## ScInN2 [Fd-3m]
r²SCAN results
computed E_g: 2.10 eV

## Hf-Mn-Co compound Hf₄MnCo₃ [Im3̄m, No. 229], (211) facet
r2SCAN+rVV10 results
electron work function: 3.81 eV